DFT results

r2SCAN+rVV10 run on amorphous MoO3, OH coverage 4.1 nm⁻² (native MoOx model), reaction O-H* + MoO2Cl2 → O-MoO2Cl* + HCl at a full inhibitor layer of ethanol (bound by EtOH + OH* → C2H5O* + H2O; 3.4 per nm²), less one molecule per cell,, 1.46 nm² cell (remark: not checked against measurements; one patch of a glass that a learned potential made) finished: reaction energy to the adsorbed products, relative to the separated reactants = -0.34 eV
HSE06-D3(BJ)//r2SCAN+rVV10 run on Cu2O(100) with 5.6 bridging OH per nm² (a model of copper's native oxide), carrying the product of Mo(cht)(CO)3 → Mo(cht)(CO)2* + CO, reaction Mo(cht)(CO)2* + H2 → Mo(cht)(CO)(H2)* + CO, 1.43 nm² cell (remark: not checked against measurements) finished: reaction energy to the adsorbed products, relative to the separated reactants = 1.16 eV, reaction energy from the separated reactants to the separated products = 1.32 eV, E_des of the gaseous product = 0.17 eV
r2SCAN+rVV10 run on clean CoSi2(111) whose top three atomic planes are Si, Co and Si, in that order, reaction [C6H6N]* + MoCl5 → Cl* + [C6H6N]MoCl4 at a full inhibitor layer of aniline (bound by aniline → C6H6N* + H*; 3.6 per nm²), less one molecule per cell,, 1.10 nm² cell (remark: not checked against measurements) finished: reaction energy from the separated reactants to the separated products = -0.38 eV
rev-vdW-DF2//r2SCAN+rVV10 run on clean NiAl(110), reaction MoO2Cl2 → MoOCl2* + O* at a full inhibitor layer of butanethiol (bound by BuSH → C4H9S* + ½ H2; 6.5 per nm²), less one molecule per cell,, 0.92 nm² cell (remark: not checked against measurements; the inhibitors move aside, over an unknown barrier; the reference layer relaxed to a lower form) finished: reaction energy to the adsorbed products, relative to the separated reactants = -2.13 eV
ωB97M-V//r2SCAN+rVV10 run on amorphous HfO2 with 6.7 OH per nm², reaction ZnEt2 → ZnEt* + Et* (ZnEt2 = diethylzinc), 1.19 nm² cell (remark: not checked against measurements; one patch of a glass that a learned potential made) finished: ΔEr for forming the adsorbed products from the non-interacting reactants, with the surface annealed = -0.75 eV
optB88-vdW//r2SCAN+rVV10 run on clean TiN(100), reaction [C7H6O]* + Mo(CO)6 → [C7H6O]Mo(CO)5* + CO at a full inhibitor layer of benzaldehyde (bound by benzaldehyde → benzaldehyde*; 2.2 per nm²), 1.78 nm² cell (remark: not checked against measurements; its electronic state is in doubt; other bonds change too) finished: reaction energy from the separated reactants to the separated products = 0.36 eV
r2SCAN+rVV10 run on amorphous WO3 with 4.1 OH per nm² (a model of tungsten's native oxide), reaction O-H* + MoCl5 → O-MoCl4* + HCl at a full inhibitor layer of 3-hexyne (bound by hexyne + H* → C6H11*; 2.7 per nm²), less one molecule per cell,, 1.46 nm² cell (remark: not checked against measurements; one patch of a glass that a learned potential made) finished: reaction energy from the separated reactants to the separated products = 0.42 eV
rev-vdW-DF2//r2SCAN+rVV10 run on dimerized Ge(100)-(2×1) surface saturated with one H atom per dimer atom, reaction MoO2Cl2 → MoO2Cl2* (in which the surface's Ge-Ge bond parts), 1.28 nm² cell (remark: not checked against measurements) finished: ΔEr for forming the adsorbed products from the non-interacting reactants, with the surface annealed = -0.38 eV
optB88-vdW//r2SCAN+rVV10 run on bare C54 TiSi2(001) surface, reaction HfCp(OMe)3 → Hf(OMe)3* + C5H5* (HfCp(OMe)3 = (cyclopentadienyl)trimethoxohafnium), 1.57 nm² cell (remark: not checked against measurements; other bonds change too; the slab has a lower form) finished: reaction energy to the adsorbed products, relative to the separated reactants = -3.19 eV
r2SCAN+rVV10 run on bare Ru(0001) surface, reaction imidazole → C3H3N2* + H* (by C-H scission), 1.01 nm² cell (remark: not checked against measurements) finished: reaction energy to the adsorbed products, relative to the separated reactants = -2.35 eV
optB88-vdW//r2SCAN+rVV10 run on Si0.5Ge0.5(100)-2×1 surface with one hydrogen atom bonded to each end of every dimer, reaction Ge-H* + Si3H8 → Ge-SiH3* + SiH3(SiH3), 1.22 nm² cell (remark: not checked against measurements; one random arrangement of the alloy) finished: reaction energy to the adsorbed products, relative to the separated reactants = -0.75 eV, reaction energy from the separated reactants to the separated products = -0.43 eV, E_des of the gaseous product = 0.32 eV
HSE06-D3(BJ)//r2SCAN+rVV10 run on a-SiO2 slab with 4.1 surface OH per nm², reaction O-H* + Cu(hfac)2 → O-Cu(hfac)* + Hhfac (Cu(hfac)2 = bis(hexafluoroacetylacetonato)copper) at a full inhibitor layer of (dimethylamino)trimethylsilane (bound by SiMe3(NMe2) + H* → SiC3H9* + C2H7N; 2.8 per nm²), less one molecule per cell,, 1.45 nm² cell (remark: not checked against measurements; one patch of a glass that a learned potential made; the slab has a lower form) finished: reaction energy to the adsorbed products, relative to the separated reactants = 0.30 eV, reaction energy from the separated reactants to the separated products = 0.76 eV
r2SCAN+rVV10 run on bare W(110), reaction C4H11O3Si* + H2O → Si(nBu)(OH)3 + OH* at a full inhibitor layer of butyltrihydroxysilane (bound by Si(nBu)(OH)3 → SiC4H11O3* + ½ H2; 5.4 per nm²), 1.48 nm² cell (remark: this method missed its lab check on layers' densities and losses; other bonds change too) finished: reaction energy from the separated reactants to the separated products = 2.18 eV
rev-vdW-DF2//r2SCAN+rVV10 run on bare Mo(110), reaction [C7H5O2]* + MoO2Cl2 → Cl* + [C7H5O2]MoO2Cl* at a full inhibitor layer of benzoic acid (bound by PhCOOH → C7H5O2* + ½ H2; 2.0 per nm²), 1.54 nm² cell (remark: not checked against measurements) finished: reaction energy to the adsorbed products, relative to the separated reactants = -0.91 eV
rev-vdW-DF2//r2SCAN+rVV10 run on OH-terminated wurtzite ZnO(0001) with a bridging hydroxyl density of 5.6 nm⁻², reaction Ru(EtCp)2 → Ru(EtCp)* + EtCp* (Ru(EtCp)2 = bis(ethylcyclopentadienyl)ruthenium), 1.08 nm² cell (remark: not checked against measurements; the polar slab has an unscreened field) finished: reaction energy to the adsorbed products, relative to the separated reactants = -0.47 eV
RPBE//r2SCAN+rVV10 run on native-oxide model for ruthenium consisting of a disordered RuO2 layer on Ru(0001) with 3.8 OH per square nanometre, reaction O-H* + HfCp(OMe)3 → O-Hf(C5H5)(OMe)2* + MeOH (HfCp(OMe)3 = (cyclopentadienyl)trimethoxohafnium), 1.57 nm² cell (remark: not checked against measurements; its electronic state is in doubt; one patch of a glass that a learned potential made; the path is probably at a poor site) finished: reaction energy from the separated reactants to the separated products = 0.55 eV, overall reaction energy, separated reactants to separated products (annealed surface) = 0.20 eV
HSE06-D3(BJ)//r2SCAN+rVV10 with a ωB97M-V cluster correction run on H/Si(110) (1 H on each first-layer Si), reaction Si-H* + MoOCl4 → Si-Cl* + MoHOCl3, 1.25 nm² cell (remark: not checked against measurements; the gaseous product is hardly bound there) finished: reaction energy to the adsorbed products, relative to the separated reactants = -0.48 eV
optB88-vdW//r2SCAN+rVV10 run on bare Cu(111) surface, reaction Hf(MeCp)2Me2 → C14H19Hf* + H* (by C-H scission; Hf(MeCp)2Me2 = dimethylbis(methylcyclopentadienyl)hafnium), 1.48 nm² cell (remark: not checked against measurements) finished: reaction energy to the adsorbed products, relative to the separated reactants = -0.34 eV
optB88-vdW//r2SCAN+rVV10 run on a-Al2O3 slab with 7.2 surface OH per nm², reaction SiPh(OMe)3 → SiPh(OMe)2* + OMe* (with one of the surface's OH pulled off it and onto the Si, so that the unit has no bond to the surface; SiPh(OMe)3 = trimethoxy(phenyl)silane), 2.22 nm² cell (remark: not checked against measurements; a product has no bond to the surface, and might desorb; one patch of a glass that a learned potential made; the slab has a lower form) finished: reaction energy to the adsorbed products, relative to the separated reactants = -1.36 eV
RPBE//r2SCAN+rVV10 run on bare Rh(111) surface, reaction Ru(tmm)(CO)3 → C7H5O3Ru* + H* (by C-H scission; Ru(tmm)(CO)3 = tricarbonyl(trimethylenemethane)ruthenium), 0.99 nm² cell (remark: not checked against measurements; its electronic state is in doubt; other bonds change too; r2SCAN+rVV10's magnetism here may be an artefact) finished: ΔEr for forming the adsorbed products from the non-interacting reactants, with the surface annealed = -0.93 eV
HSE06-D3(BJ)//r2SCAN+rVV10 run on hydroxylated hexagonal La2O3(0001), with 10.0 OH per nm², reaction [C6H6N]* + MoO2Cl2 → Cl* + [C6H6N]MoO2Cl at a full inhibitor layer of aniline (bound by aniline + OH* → C6H6N* + H2O; 3.3 per nm²), less one molecule per cell,, 1.20 nm² cell (remark: not checked against measurements; the slab has a lower form; the surface has many forms, and lower ones may exist) finished: reaction energy from the separated reactants to the separated products = -0.75 eV
rev-vdW-DF2//r2SCAN+rVV10 run on a-TiO2 (4.1 OH/nm²) bearing O-MoO2(acac)* formed by O-H* + MoO2(acac)2 → O-MoO2(acac)* + Hacac, reaction MoO2(acac)* + H2 → (MoO2(acac)·H2)* (with its H-H bond parted), 1.46 nm² cell (remark: not checked against measurements; a structure isn't fully relaxed; one patch of a glass that a learned potential made; the precursor's own reaction is doubtful) finished: ΔEr for forming the adsorbed products from the non-interacting reactants, with the surface annealed = 0.28 eV
optB88-vdW//r2SCAN+rVV10 run on bare NiSi(010), in the setting Pnma, whose b is the shortest axis, reaction RuCp2 → Ru(C5H5)* + C5H5* (RuCp2 = bis(cyclopentadienyl)ruthenium), 1.13 nm² cell (remark: not checked against measurements; the path was followed in a higher electronic state; the slab has a lower form) finished: ΔEr for forming the adsorbed products from the non-interacting reactants, with the surface annealed = -2.51 eV
r2SCAN+rVV10 run on bare cubic TaN(100), distorted, reaction Ru(EtCp)2 → C14H17Ru* + H* (by C-H scission, with the H going to the surface's N; Ru(EtCp)2 = bis(ethylcyclopentadienyl)ruthenium), 1.54 nm² cell (remark: not checked against measurements; a structure isn't fully relaxed; the ideal slab's distortion is peculiar to this cell) finished: reaction energy to the adsorbed products, relative to the separated reactants = -0.27 eV